Task: estimate the GGA-PBEsol result for Ba2H2Br3Cl (space group Pm).
Answer: atomic volume 26.7 Å³/atom

Task: estimate the r²SCAN result for Pt3Ni4 (space group Immm).
Answer: formation energy -0.11 eV/atom

Task: estimate the r²SCAN result for orthorhombic BeCdSe2 (100) (space group Pna2_1) (slab thickness = 13.5 Å).
Answer: computed Eg 2.44 eV

Task: estimate the r²SCAN result for the (11-20) surface of Ba2PdGe (space group R3m) (9.0 Å film).
Answer: γ_surf 0.57 J m-2